Simulation summary

At the r2SCAN meta-GGA level, the (100) surface of Zr2Si (space group I4/mcm) (ending in Zr over Si) shows a tensile surface stress averaged over directions of 0.7 N/m.

At the r2SCAN meta-GGA level, the (201̄) facet of manganese tantalum selenide (MnTa₂Se₄) (space group C2/m) (Se termination above Se and Ta) shows a tensile surface stress averaged over directions of 1.3 N/m.

At the r2SCAN meta-GGA level, a random alloy of Sc1.75Gd0.25O3 (space group Ia-3) shows a formation energy of -3.82 eV per atom.

At the r2SCAN+rVV10 level, the (001) facet of tantalum sulfide (TaS₅) (space group P2₁/m) (2 S termination above S) shows a cleavage energy of 19.0 meV/Å² and a tensile surface stress averaged over directions of 0.0 N/m.

According to r2SCAN meta-GGA, the (103) facet of scandium zirconium nitride (ScZr₂N₂) (space group Immm) (ScZr₂N₂ termination above ScZr₂N₂) has a tensile surface stress averaged over directions of 3.3 N/m.

According to HSE06 hybrid DFT, the (110) surface of Cu2MgSnSe4 (space group I-4) (ending in Se over CuSn, from the bulk band edges) has an electron affinity of 4.47 eV.

At the r2SCAN with HSE06 band edges level, substitutional magnesium on the samarium site in C₂CsO₆Sm (space group C2/c) (in the growth regime where the defect forms most readily) (remark: further charges may be stable) shows a formation energy with Fermi level at valence band top (charge 0) of 1.26 eV and a formation energy with Fermi level at valence band top (charge -1) of 3.24 eV.

According to DD-RSH-CAM, the oxygen vacancy in ordered Hf₀.₇₅Zr₀.₂₅O₂ (space group P1̄) (Wyck. 2i, x/a = 0.43, y/b = 0.35, z/c = 0.83) (remark: further charges may be stable) has a transition level above valence band (+2/+1) of 4.25 eV, a transition level below conduction band (+2/+1) of 2.33 eV, a transition level above valence band (+1/0) of 4.81 eV and a transition level below conduction band (+1/0) of 1.77 eV.

At the HSE06 hybrid DFT level, the silicon-arsenic pair (Si_Ge–As_Ge) in rutile GeO₂ (space group P4₂/mnm) shows a transition level above valence band (+1/-1) of 3.51 eV and a transition level below conduction band (+1/-1) of 0.23 eV.

According to r2SCAN with HSE06 band edges, antisite lithium on the barium sublattice in lithium barium rhenium nitride (LiBa₂ReN₄) (space group P2₁/m) (lattice site 2e (0.69, 0.25, 0.42), growth environment where the defect forms most readily) (remark: further charges may be stable) has a formation energy with Fermi level in mid gap of 1.91 eV.

According to HSE06 hybrid DFT, antisite iodine on the oxygen sublattice in Bi₂DyIO₄ (space group P4/mmm) (remark: 4f levels left out) has a transition level above valence band (+1/0) of 2.17 eV and a transition level below conduction band (+1/0) of 0.00 eV.

At the r2SCAN with HSE06 band edges level, the zirconium vacancy in ordered Hf₀.₅Zr₀.₅O₂ (space group P1̄) shows a unpaired electrons (charge +4) of 0.00, a unpaired electrons (charge +3) of 1, a unpaired electrons (charge +1) of 1, a unpaired electrons (charge 0) of 0.00, a unpaired electrons (charge -1) of 1 and a unpaired electrons (charge -3) of 1.